Q: What does transition-state theory on HSE06-D3(BJ)//r2SCAN+rVV10 give for the reaction AcOH → OAc* + H* (by O-H scission, opening one of the surface's Si-N bonds; AcOH = acetic acid) on NH2/NH-terminated amorphous Si3N4 (4.3 NH2/nm², 4.3 NH/nm²) (in-plane cell area 1.16 nm², pressure of the gas 10 Pa) (remark: r2SCAN+rVV10 missed its lab check on sticking probabilities; its edge-sharing tetrahedra may be unusually reactive; one patch of a glass that a learned potential made; the slab has a lower form; with estimated vibrations)?
A: The log10 of the forward rate constant from the adsorbed state (s⁻¹) at 250 °C is 7.6.

Q: What does transition-state theory on rev-vdW-DF2//r2SCAN+rVV10 give for the reaction Ru(cymene)(chd·H)* + H2 → Ru(chd·H)(H2)* + cymene (with further changes of bonds) on methylated amorphous SiO2 (a model of SiOCH), with 2.8 Si-CH3 and 1.4 OH per nm², carrying the product of O-H* + Ru(cymene)(chd) → O-Ru(cymene)(chd·H)* (in-plane cell area 1.45 nm², pressure of the gas 10 Pa) (remark: not checked against measurements; a lower path may exist; one patch of a glass that a learned potential made; the slab may have a lower form; with estimated vibrations)?
A: The log10 of the forward rate constant from the adsorbed state (s⁻¹) at 250 °C is -1.6.